Simulation summary

HSE06 run on VTiTaO6 (P4_2nm, #102), neutral O(i), 36-atom cell, from the pure elements (remark: doubtful: it includes the strain energy of another functional's geometry) finished: defect formation energy = 3.4 eV
OFR2 run on In6Ga2Bi (010) surface (C2/m, #12), 9.4 Å film finished: work function = 3.9 eV
r2SCAN run on FeCo3Pt (P21/m) finished: shortest distance between two atoms = 2.442 Å
r2SCAN run on WSi7GeC7 (Cm, #8), far pair (remark: doubtful: the cells may differ in a second way, such as a distortion that only some of them made, so their differences needn't come from the stated change) finished: interaction energy of the pair (negative for attraction) = -1.146 eV